compound & space group & system & method & remark & result \\
\hline
tetragonal BiSn$_{4}$La$_{3}$ & I4/mcm & substitutional Sb on the Bi site (Sb$_{Bi}$), substituted fraction x = 1/4 & r2SCAN+SOC & - & electronic density of states near the Fermi level (within about 0.4 eV) 0.535 states/eV per atom \\
monoclinic Al$_{2}$GaInN$_{4}$ & C2/m & - & r2SCAN meta-GGA & - & atomic volume 10 Å³/atom \\
tetragonal RuTaBaAs$_{2}$ & I-4m2 & substitutional Sb on the As site (Sb$_{As}$), substituted fraction x = 1/10 & MS0 & doubtful: it includes the strain energy of another functional's geometry & energy of substitution 1.0 eV \\
tetragonal W$_{8}$Nb (100) surface & I4/mmm & 19.0 Å slab & BEEF-vdW & - & electronic density of states near the Fermi level (within about 0.2 eV) 0.603 states/eV per atom \\
Ir$_{2}$ZrSi & - & (001)-oriented film, film thickness ~10 Å, plane indexed on the ordered lattice, Ru replacing the outermost Ir atoms & DFT (PBEsol) & - & calculated band-gap energy 0.0 eV \\
tetragonal Ir$_{2}$SrSi$_{2}$ & I4/mmm & neutral Si vacancy (V$_{Si}$), 45-atom simulation cell, with respect to the elemental phases & DFT (PBEsol) & - & formation energy 3.6 eV \\
orthorhombic Al$_{5}$CrV$_{3}$ & Imm2 & - & vdW-DF2 & doubtful: the cell isn't fully relaxed & atomic volume 15 Å³/atom \\
monoclinic Ta$_{2}$Zn$_{3}$O$_{8}$ & C2/c & substitutional Sc on the Zn site (Sc$_{Zn}$) (site 2 of 2), substituted fraction x = 1/6 & HSE06 hybrid DFT & - & lattice parameter a 8.871 Å; cell length b 8.460 Å; c-axis lattice parameter 9.572 Å; ⟨d⟩ from the doped site to its 4 NNs 1.990 Å; volumetric strain based on volume per atom 1.478 % \\
tetragonal Bi$_{5}$InCa$_{2}$ & I4/mmm & - & r2SCAN+SOC & - & electronic density of states near the Fermi level (within about 0.4 eV) 0.496 states/eV per atom \\
trigonal BiInAuNi$_{3}$ & P3m1 & - & SevenNet-0 (machine-learned potential) & - & lowest zone-centre optic mode frequency (negative when imaginary) 35.47 cm-1 \\
tetragonal In$_{3}$Pd$_{4}$Hf (100) surface & I4/mmm & 4.6 Å slab & DFT (PBEsol) & - & electron work function 4.5 eV \\
triclinic Mo$_{3}$MgS$_{4}$ & P-1 & substitutional Sc on the Mg site (Sc$_{Mg}$), substituted fraction x = 1/4 & DFT (PBEsol) & doubtful: the moment doesn't fit the electron count, so bands are partly filled on this k-mesh & calculated largest eigenvalue gap in the neighborhood of the Fermi level 0.745 eV; calculated E$_{LUMO}$ − E$_{HOMO}$ 0.000 eV \\
cubic Ba$_{4}$S$_{3}$O & P-43m & - & MACE-MPA-0 (machine-learned potential) & - & atomic volume 39 Å³/atom \\
monoclinic Na$_{6}$AsPS$_{8}$ & Pm & - & TPSS & doubtful & hole effective mass (harmonic mean over directions) 6.069 m_e \\
orthorhombic In$_{6}$P$_{2}$AsSb$_{3}$ & Pmm2 & - & HSE06 hybrid DFT & - & calculated largest eigenvalue gap in the neighborhood of the Fermi level 0.307 eV; calculated E$_{LUMO}$ − E$_{HOMO}$ 0.307 eV \\
stillwellite-type BaBAsO$_{5}$ & - & - & HSE06 hybrid DFT & - & calculated largest eigenvalue gap in the neighborhood of the Fermi level 5.867 eV; calculated E$_{LUMO}$ − E$_{HOMO}$ 5.867 eV \\
monoclinic InCdAg$_{3}$Au$_{4}$ & Cm & - & SevenNet-l3i5 (machine-learned potential) & - & atomic volume 19 Å³/atom \\
orthorhombic Pb$_{2}$CaTe$_{3}$ (010) surface & Immm & 16.0 Å slab & DFT-LDA & - & IP 4.9 eV \\
LaNb2Al4 & I4/mmm & (100) surface, 3.5 Å film & r2SCAN meta-GGA & - & mean nearest-neighbour (NN) spacing 2.678 Å; extent of the slab's atomic coordinates along the surface normal 2.665 Å; min. internuclear distance 2.373 Å \\
triclinic Hg$_{2}$MgSTe$_{2}$ & P1 & - & HSE06 hybrid DFT & - & compression modulus 44 GPa \\
tetragonal Al$_{3}$Ru$_{4}$Mo & I4/mmm & - & r2SCAN+rVV10 & - & electronic density of states near the Fermi level (within about 0.4 eV) 0.435 states/eV per atom \\
Rb2InBr5 & P4/mmm & - & DFT (PBEsol) & - & electron effective mass 0.43 m_e \\
In2AlN2As & Imm2 & neutral N-on-As antisite, 30-atom cell & HSE06 hybrid DFT & - & electronic density of states near the Fermi level (within about 0.4 eV) 0.033 states/eV per atom \\
tetragonal PtZnCaGe$_{2}$ (100) surface & I-4m2 & 6.2 Å slab & BEEF-vdW & - & electron work function 4.1 eV \\
GaAlS2Se & Cmc21 & - & r2SCAN+D3(BJ) & doubtful & hole effective mass (harmonic mean over directions) 0.820 m_e \\
Y2CoAl & P4/mmm & Zn substituting for Al, 1 in 8 & HSE06 hybrid DFT & doubtful & net μ$_{spin}$ per cell 7.045 μ_B \\
TmPd2Si2 & I4/mmm & - & r2SCAN meta-GGA & - & magnetization M 0.3 μ_B/atom \\
cubic SnCuRhMg & F-43m & - & SevenNet-l3i5 (machine-learned potential) & - & lowest zone-centre optic mode frequency (negative when imaginary) 80.23 cm-1 \\
MgCaSbI & - & substitutional Ag on the Ca site (Ag$_{Ca}$) in a sheet, substituted fraction x = 1/8 & DFT-LDA & doubtful & net μ$_{spin}$ per cell 0.031 μ_B; maximum spin magnetic moment on a single atom 0.002 μ_B \\
monoclinic Sn$_{6}$AgAu$_{2}$Pd$_{3}$ & C2/m & substitutional Ga on the Sn site (Ga$_{Sn}$) (next to 2 Ag, 1 Au and 3 Pd), substituted fraction x = 1/18 & r2SCAN meta-GGA & - & lattice parameter a 13.38 Å; cell length b 4.168 Å; c-axis lattice parameter 9.148 Å; ⟨d⟩ from the doped site to its 6 NNs 2.672 Å; volumetric strain based on volume per atom -1.005 % \\
monoclinic BiLuO$_{3}$ & Cc & - & DD-RSH-CAM & - & calculated largest eigenvalue gap in the neighborhood of the Fermi level 4.789 eV; calculated E$_{LUMO}$ − E$_{HOMO}$ 4.789 eV \\
Pd6Ge2Sb & P-62m & - & DFT (PBEsol) & - & formation energy from the elements -0.5 eV per atom \\